DFT-LDA gives GaAlAsSb (space group P3m1) (remark: without LO-TO splitting) an ω_max(Γ) of 331 cm-1. BEEF-vdW predicts that Hg₃Zn₂Te₅ (space group I-4m2) (uniaxial strain ε = +1.2% along [001]) (remark: doubtful: the differences between the cells may be largely numerical noise or rounding; without LO-TO splitting) has an ω_max(Γ) of 169 cm-1. HSE06 hybrid DFT gives Pb₃ZnSn₂Te₆ (space group Amm2) (in the unit cell of Pb₃CdSn₂Te₆) (remark: doubtful) a computed band gap of 0.40 eV. PET-MAD-S 1.6+D3(BJ) (machine-learned potential) gives Cd₄ZnSTe₄ (space group R3m) a mean atomic volume of 31.1 Å³/atom.